Computed values

When CaMgAgInSe4 (I-4) is calculated with r2SCAN, the bulk elastic modulus is 45 GPa.